amorphous gallium-zinc oxide (1:1 Ga:Zn), H atom (neighbours Ga at 1.67 Å (which has 3 O), Ga at 1.79 Å (3 O); nearest O at 2.68 and 2.70 Å) at an O vacancy holding one H (charge 0; as H on metal; the missing O was bonded to 2 Ga and 1 Zn; nearest metals Ga at 1.9 Å, Ga at 2.0 Å, Zn at 3.4 Å, Ga at 3.7 Å and Ga at 3.7 Å); LAK on r2SCAN geometries (remark: a learned potential made the glass; this form is never the stable one in HSE06); net s spin on the atom (in its PAW sphere): 0.001 electrons
amorphous InGaZnO4 of low density (5.53 g/cm³), O atom (neighbours Zn at 1.95 Å (which has 4 O), In at 2.08 Å (5 O), In at 2.08 Å (5 O); 3.44 Å from the defect) at an O vacancy with one H 3.2 Å away (charge 0; as H on metal; the missing O was bonded to 3 In and 1 Ga; the metals nearest to the vacant site are In at 1.9 Å, Zn at 2.1 Å, In at 2.3 Å, Ga at 3.0 Å and Ga at 3.5 Å); LAK on r2SCAN geometries (remark: a learned potential made the glass; this form is never the stable one in HSE06); net s spin on the atom (in its PAW sphere): 0.006 electrons; net p spin on the atom (in its PAW sphere): 0.055 electrons
amorphous oxide with a metal composition of In:Ga:Zn = 2:3:1, O atom (neighbours Zn at 1.98 Å (which has 4 O), In at 2.08 Å (4 O), Ga at 2.20 Å (4 O), In at 2.39 Å (6 O); 1.7 Å from the defect) at an O vacancy with one H 4.0 Å away (charge 0; as H on metal; the missing O was bonded to 2 In and 2 Ga; the metals nearest to the vacant site are In at 1.7 Å, Zn at 1.8 Å, Ga at 2.2 Å, Ga at 3.2 Å and Ga at 3.6 Å); r²SCAN (remark: a learned potential made the glass; it may ionize in a larger cell; this form is never the stable one in HSE06); net s spin on the atom (in its PAW sphere): 0.006 electrons; net p spin on the atom (in its PAW sphere): 0.093 electrons
amorphous indium-gallium oxide (3:1 In:Ga), In atom (neighbours O at 2.11, 2.14, 2.16 and 2.21 Å; nearest metal In at 2.90 Å; 2.14 Å from the defect) with the most spin in its sphere at an O vacancy with one H 3.4 Å away (charge 0; as H on metal; the missing O was bonded to 2 In and 1 Ga; the metals nearest to the vacant site are In at 2.0 Å, In at 2.1 Å, In at 3.4 Å, In at 3.5 Å and In at 3.7 Å); r²SCAN (remark: a learned potential made the glass; this form is never the stable one in HSE06); net s spin on the atom (in its PAW sphere): 0.083 electrons; net p spin on the atom (in its PAW sphere): 0.063 electrons; net d spin on the atom (in its PAW sphere): 0.009 electrons
Ga$_2$O$_3$ in the amorphous phase, O atom (neighbours Ga at 1.84 Å (which has 3 O), Ga at 1.88 Å (5 O), Ga at 1.98 Å (3 O); 2.39 Å from the defect) at an O vacancy with one H 3.4 Å away (charge 0; as H on metal; the missing O was bonded to 3 Ga; the metals nearest to the vacant site are Ga at 2.2 Å, Ga at 2.4 Å, Ga at 2.6 Å, Ga at 3.1 Å and Ga at 3.3 Å); HSE06 on r2SCAN geometries (remark: a learned potential made the glass; this form is never the stable one in HSE06); net s spin on the atom (in its PAW sphere): 0.010 electrons; net p spin on the atom (in its PAW sphere): 0.048 electrons
amorphous indium-zinc oxide (1:5 In:Zn), Zn atom (neighbours O at 1.94, 1.95 and 2.04 Å; nearest metal Zn at 2.76 Å; 1.85 Å from the defect) with the most spin in its sphere at an O vacancy with one H 2.0 Å away (charge 0; as H on metal; the missing O was bonded to 4 Zn; the metals nearest to the vacant site are Zn at 1.9 Å, Zn at 1.9 Å, Zn at 2.3 Å, Zn at 2.4 Å and Zn at 3.4 Å); r²SCAN (remark: a learned potential made the glass; it may ionize in a larger cell; this form is never the stable one in HSE06); net s spin on the atom (in its PAW sphere): 0.052 electrons; net p spin on the atom (in its PAW sphere): 0.049 electrons; net d spin on the atom (in its PAW sphere): 0.002 electrons
amorphous In-Ga oxide (In:Ga = 1:1), In atom (neighbours O at 2.05, 2.15 and 2.30 Å; nearest metal Ga at 3.18 Å; 3.12 Å from the defect) with the most spin in its sphere at an O vacancy holding one H (charge 0; as H on metal; the missing O was bonded to 3 In and 1 Ga; nearest metals Ga at 2.1 Å, In at 2.5 Å, In at 2.7 Å, In at 3.2 Å and In at 3.2 Å); HSE06 on r2SCAN geometries (remark: a learned potential made the glass; this form is never the stable one in HSE06); net s spin on the atom (in its PAW sphere): 0.250 electrons; net p spin on the atom (in its PAW sphere): 0.102 electrons; net d spin on the atom (in its PAW sphere): -0.001 electrons
amorphous In-Ga oxide (In:Ga = 1:5), In atom (neighbours O at 2.09, 2.10, 2.11 and 2.54 Å; nearest metal Ga at 3.17 Å; 1.84 Å from the defect) with the most spin in its sphere at an O vacancy with one H 3.9 Å away (charge 0; as H on metal; the missing O was bonded to 1 In and 2 Ga; the metals nearest to the vacant site are Ga at 1.8 Å, In at 1.8 Å, Ga at 2.3 Å, In at 3.3 Å and Ga at 3.5 Å); HSE06 on r2SCAN geometries (remark: a learned potential made the glass; this form is never the stable one in HSE06); net s spin on the atom (in its PAW sphere): 0.102 electrons; net p spin on the atom (in its PAW sphere): 0.069 electrons; net d spin on the atom (in its PAW sphere): 0.006 electrons